Compound, Space group, System, Method, "Shortest P–Nb bond length, q = +1 [Å]", "P displacement from the ideal lattice site, charge state +1 [Å]", "Shortest P–Nb bond length, q = 0 [Å]", "P displacement from the ideal lattice site, charge state 0 [Å]", "Shortest P–Nb bond length, q = -1 [Å]", "P displacement from the ideal lattice site, charge state -1 [Å]"
alpha-NbO₂, "I4₁/a, #88", "P substitutional on O, site 16f (3 × Nb, mean bond length 2.04 Å)", HSE06 hybrid DFT, 2.28, 0.60, 2.29, 0.72, 2.21, 0.10